Ca2 Ga2 Ni3 [C2/m] by r²SCAN -> atomic volume 17.9 A^3/atom
In2 Na3 Pd3 [P-62m] by r²SCAN -> wavelength of the reflectance dip 660 nm, reflectivity at the dip 47 %
Ba1 Mg1 S2 [Pmmn] by r2SCAN+rVV10 -> minimum magnesium–sulfur bond distance d_min 2.47 angstrom, minimum barium–sulfur bond distance d_min 3.09 angstrom
C6H10Ba2O12S2 [P2_1/m] by r2SCAN+rVV10 -> Ba 5p electron count per atom (filled states) 6.0, occupied Ba 5p band center relative to the valence band maximum -11.03 eV, H 1s electron count per atom (filled states) 0.4, occupied H 1s band center relative to the valence band maximum -7.02 eV, C 2p electron count per atom (filled states) 2.7, occupied C 2p band center relative to the valence band maximum -5.00 eV
Cl6 Na3 Pm1 [R3] by r2SCAN+rVV10 -> electron DOS effective mass 10 m₀, conduction band effective density of states Nc at 300 K 7.9e+20 cm⁻³, gap to the next-higher conduction band 0.02 eV, mh 8.8 m₀, valence band DOS mass 10 m₀, effective density of states at the valence band edge at 300 K 7.9e+20 cm⁻³
Ga2 Mg1 Y2 [P4/mbm] by r²SCAN -> Ga–Ga nearest-neighbor distance 2.57 angstrom, minimum magnesium–gallium bond distance d_min 2.94 angstrom, minimum yttrium–gallium bond distance d_min 3.01 angstrom
Ca2EuTaO6 [Pc] by r²SCAN -> site-projected magnetic moment of Eu 5.95 μB
Au1 Cs1 Mg1 S2 [Cmme] by r2SCAN+rVV10 shifted to the HSE06 gap -> static refractive index n(0) 2.19, optical dielectric constant 4.78, n at 589 nm 2.29, birefringence Δn at long wavelengths 0.093, birefringence Δn at 589 nm 0.109, Abbe number Vd 15
La6Ge2PS3 [C2/m] by r2SCAN+rVV10 -> minimum lanthanum–germanium bond distance d_min 2.99 angstrom, minimum lanthanum–phosphorus bond distance d_min 3.00 angstrom, minimum lanthanum–sulfur bond distance d_min 3.02 angstrom
Ca1 Cu3 Ga2 Nb2 O12 [Pn-3] by r2SCAN+U -> Nb NQR frequency ν_NQR (highest line) 2.21 MHz, main component Vzz of the EFG tensor at O -4.14 ×10²¹ V/m², EFG asymmetry (O) 0.66, absolute value of eQV_zz/h at the oxygen nucleus 2.56 MHz, O NQR frequency ν_NQR (highest line) 0.717 MHz
LaRhGa3 [Cmcm] by r²SCAN -> formation energy per atom -0.82 eV atom⁻¹
Bi1 Li1 O4 Pd2 [P4/nmm] by r²SCAN -> incompressibility 84 GPa
C1 F3 In1 O3 S1 [P-1] by r2SCAN+rVV10 -> calculated band gap 4.20 eV
NASICON-type calcium zirconium phosphate by r²SCAN -> bulk/shear modulus ratio 2.07, longitudinal wave speed cL 6.96 km/s, transverse elastic wave velocity vt 3.77 km/s, average speed of sound 4.20 km/s, Debye temperature 512 K, theoretical minimum κL 1.3 W m⁻¹ K⁻¹
Ca2PtZn5 [Cmcm] by r²SCAN -> shear modulus of elasticity 21.4 GPa, Young's modulus E 58.1 GPa, transverse contraction ratio 0.36, ρ 6.53 g/cm3, bulk modulus (K) 66.8 GPa, universal anisotropy 1.7
Cs2TlCuF6 [I4/mmm] by r2SCAN+U -> main component Vzz of the EFG tensor at Cs 1.70 ×10²¹ V/m², EFG asymmetry (Cs) 0.00, absolute value of eQV_zz/h at the cesium nucleus 0.141 MHz, Cs NQR frequency ν_NQR (highest line) 0.030 MHz, main component Vzz of the EFG tensor at Tl -14.5 ×10²¹ V/m², EFG asymmetry (Tl) 0.00
CaMnZnH6 [P63/mmc] by r²SCAN -> spacing between the uppermost valence band and the next one of like spin 0.23 eV
Pt3 Sc4 [R-3] by r²SCAN -> mean Bader effective charge QB of Sc 1.59 e, mean Bader effective charge QB of Pt -2.12 e
Ag1 Li1 Na2 Se2 [Ibam] by r²SCAN -> atomic volume 20.9 A^3/atom
Ca2 Ge4 Nb1 Pt3 [P-4m2] by r²SCAN -> unscreened plasma frequency 3.34 eV, Fermi-surface rms average of vF 4.56 ×10⁵ m/s, product of electrical resistivity ρ and carrier mean free path λ 23.0 ×10⁻¹⁶ Ω m², plasma frequency along the direction where it is lowest 1.11 eV, largest principal plasma frequency 4.02 eV, ρλ along the most favorable axis 16.3 ×10⁻¹⁶ Ω m²
C12H17ClN4O [P-1] by r2SCAN+rVV10 -> CBM effective mass 26.00 m₀
B1 Pd1 Ta1 [Cmcm] by r²SCAN -> absolute value of eQV_zz/h at the palladium nucleus 19.7 MHz, Pd NQR frequency ν_NQR (highest line) 5.24 MHz, main component Vzz of the EFG tensor at B 0.09 ×10²¹ V/m², EFG asymmetry (B) 0.26, absolute value of eQV_zz/h at the boron nucleus 0.089 MHz, B NQR frequency ν_NQR (highest line) 0.045 MHz
Au1 Fe4 Ti5 [P4/mmm] by r²SCAN -> ρλ along the worst axis 145 ×10⁻¹⁶ Ω m²
Ir1 Tc1 [P-6m2] by r²SCAN -> CIE L* 87, CIELAB a* -3, b* coordinate in CIELAB colour space 1, C*ab 3
Au1 In1 Lu1 [P-62m] by r²SCAN -> ε2 at 0.5 eV excluding the intraband (Drude) term 13, ε2 at 0.75 eV excluding the intraband (Drude) term 9.5, ε2 at 1 eV excluding the intraband (Drude) term 28, ε2 at 1.25 eV excluding the intraband (Drude) term 37, ε2 at 1.5 eV excluding the intraband (Drude) term 43, ε2 at 2 eV excluding the intraband (Drude) term 19
La2Y2O [P4/mmm] by r2SCAN+rVV10 -> absolute value of eQV_zz/h at the oxygen nucleus 1.50 MHz, O NQR frequency ν_NQR (highest line) 0.449 MHz
Gd2 Mo1 O6 [I4_1/acd] by r²SCAN -> mean Bader effective charge QB of Gd 2.19 e, mean Bader effective charge QB of Mo 2.77 e, mean Bader effective charge QB of O -1.19 e
C7H6N2S3 [P2_1/c] by r2SCAN+rVV10 -> effective electron mass in the a direction 2.5 m₀, out-of-plane (⊥ ab) electron effective mass m* 17 m₀, me* along b 30 m₀
Nb3 S2 Se4 [P3m1] by r2SCAN+rVV10 -> ρ 5.48 g/cm3
Ag8 Ba3 [Immm] by r²SCAN -> atomic volume 27.7 A^3/atom
C16H14N2O4 [P-1] by r2SCAN+rVV10 -> bulk/shear modulus ratio 2.14, longitudinal wave speed cL 4.63 km/s, transverse elastic wave velocity vt 2.49 km/s, average speed of sound 2.78 km/s, Debye temperature 396 K, theoretical minimum κL 1.2 W m⁻¹ K⁻¹
BiMn2O6 [P-31m] by r2SCAN+U -> mean Bi Bader volume 15.0 Å³, mean Mn Bader volume 6.5 Å³, mean O Bader volume 12.0 Å³